Simulation summary

We ran RPBE//r²SCAN+rVV10 on the reaction 1/2 F2(g) → F(surface) on F-covered W(100) at a coverage of 5.0 F atoms/nm², starting from the clean surface (A = 0.80 nm² per surface cell) (remark: r2SCAN+rVV10 missed its lab check; r2SCAN+rVV10's magnetism here may be an artefact) and found that its average reaction energy from zero to this coverage is -4.31 eV and its average ΔE of reaction over the coverage range from 2.5 per nm² to the present coverage is -4.28 eV.
We ran LAK on r²SCAN geometries on a Zn atom (bonded to 3 O; to 4 O without the defect; 3.69 Å from the defect) at an O vacancy holding one H (charge -1; as H on metal; the missing O was bonded to 4 Zn; nearest metals Zn at 1.7 Å, Zn at 1.8 Å, Zn at 2.3 Å, Zn at 3.2 Å and Zn at 3.4 Å) in a-In-Zn-O (cation ratio In:Zn = 1:2) (remark: such values missed their lab check; a learned potential made the glass; it may ionize in a larger cell; metals trap two of the electrons, and in HSE06 such forms are almost never as stable as charge +1; includes a lasting rearrangement of the glass) and found that its electric quadrupole interaction constant C_Q(⁶⁷Zn) is 45.4 MHz.
We ran r²SCAN+rVV10 on the band of the symmetric Hf-O stretch of O bonded to Hf and two Zr (mixed with the skeletal bend at Zr bonded to seven O; one mode per cell) at the reacting site after the step HfCl3* → HfCl2* + Cl* (earlier: HfCl4 dissociates at its bond to Cl) on ZrO₂(1̄11) (monoclinic, clean surface) (A_cell = 1.3 nm²) (remark: not checked against measurements; the product may have lower forms) and found that its IR band intensity per simulation cell (electric field along the surface normal) is 100 km/mol.
We ran PBEsol + non-self-consistent spin-orbit coupling on rescaled r²SCAN geometries on an isolated [0001] nanowire with a diameter of 0.98 nm, made of Al₃Ir intermetallic (P6₃/mmc) (38 atoms per unit cell, composition Al₂₈Ir₁₀, T = 300 K, transport along the wire axis) (remark: not checked against measurements; partly reconstructed from the ideal cut; run without spin, though it may be magnetic) and found that its conductance in the ballistic limit is 4.16 G₀, its area-normalized ballistic conductance is 0.430 ×10¹⁵ S/m², its area-normalized ballistic conductance relative to bulk is 1.14 and its conductivity relative to bulk at the same constant relaxation time is 0.627.
We ran r²SCAN molecular dynamics on the recoil ejection of Cl from the surface of clean Mo(100) + 2.5 Cl/nm² (momentum imparted along the outward normal to the topmost atom, Cl, held to the surface by 2 Cl-Mo bonds, 0.79 nm² surface cell at 0 K) (remark: not checked against measurements; the fragment may still share charge with the slab where its flight was stopped) and found that its outward kinetic energy of escaped chlorine (estimated, 4.989 eV recoil) is 0.17 eV.
We ran HSE06 on Si on C's site near the interface of nitrided SiO2 on the polar faces of 4H-SiC (5.8 Å into the 4H-SiC from interface 2, the C face, (000-1), of 4H-SiC against nitrided SiO2, at a site bonded to 4 Si) (remark: one site in one model; one charge is only metastable; this method missed its lab check) and found that its vertical (+2 → +1) level relative to the valence band maximum of 4H-SiC is 0.04 eV, its relaxation energy after the vertical transition from charge +2 to +1 is 0.28 eV and its configuration-coordinate difference ΔQ between the +2 and +1 charge states is 0.9 amu^½ Å.
When the transition state for diffusion of O into the stepped Ru(10-15) surface (the most weakly bound atom of an adsorbed layer of 14.8 O atoms/nm² (15 per cell), with the others left on the surface, between its most stable site up to 2.15 Å deep and that 2.15 to 4.3 Å deep) is calculated with rev-vdW-DF2, the vertical position of O above the clean surface's outermost atoms is -4.50 Å, the minimum O–Ru interatomic distance is 1.85 Å, the nearest-neighbor O–O distance between this atom and the rest of the layer is 4.78 Å and the O Bader charge is -0.93 e.
We ran r²SCAN ΔSCF on r²SCAN+rVV10 geometries on a surface Si atom (bonded to 3 Si, and to Cl of the adsorbate; 0.2 Å above the adsorbate-free surface's top heavy atom) beside reacted SiCl4 (split into Cl3Si (on Si) and Cl (on Si)) on clean Si(111)-(2×2) adatom–rest-atom surface (surface coverage 0.65 nm⁻²) (remark: its lab check passed, but had no case like this; the real surface's full reconstruction is left out; other products may be lower) and found that its Si 2p3/2 core ionization energy (relative to the vacuum level of the surface with no adsorbate, calibrated using one experimental peak) is 105.09 eV, its silicon 2p3/2 core-electron binding energy shift (ΔCEBE) from the same level in the substrate is 1.02 eV, its Si 2p3/2 initial-state shift vs. the substrate line is 1.01 eV and its final-state relaxation term in BE(Si 2p3/2) − BE(substrate Si 2p3/2) is 0.01 eV.
We ran DD-PBE0 on HSE06 geometries on Mn on Ga's site next to interstitial Li in wurtzite GaN (P63mc) (charge 0, spin 5/2, about Cs symmetry, nucleus: Ga with 4 N at 1.90 to 1.96 Å, 3.09 Å from the atom with the most spin, mean of 2 alike) and found that its CQ(⁶⁹Ga) is -10.4 MHz and its local spin population from Voronoi analysis is 0.013 electrons.
When the reaction SiBr3I* → SiBr3* + I* on Si/Ti-terminated C54-TiSi2(131) (axes a < b < c) is calculated with harmonic transition-state theory on r²SCAN+rVV10//rev-vdW-DF2 (remark: the same calculation in rev-vdW-DF2 missed its lab check on barriers; an adsorbate has partly split; it probably has a faster way to split; no saddle, as the path falls straight to the products), the log10(kf/s⁻¹) at 200 °C is 12.7, the log10(kf/s⁻¹) at 300 °C is 12.6 and the log10(kf/s⁻¹) at 400 °C is 12.6.
We ran r²SCAN with semicore states on an O atom (bonded to 1 In and 2 Ga at 1.89 to 2.06 Å) in a-In-Ga-O (cation ratio In:Ga = 1:2) (defect-free, melt-quenched sample 3) (remark: such values missed their lab check; a learned potential made the glass) and found that its electric quadrupole coupling constant C_Q of the O-17 nucleus is 4.59 MHz.
We ran r²SCAN + transition-state theory on amorphous SnO₂ containing an H_i defect (structure 5, 156 atoms per cell) (remark: a learned potential made the glass; the activation energy is too high, to judge by measurements on In-Ga-Zn oxides) and found that its diffusion activation energy of the defect (charge state +1, 100–400 °C) is 0.95 eV and its log10 of the pre-exponential factor of the diffusion coefficient in cm²/s, q = +1, from 100 to 400 °C is -2.0.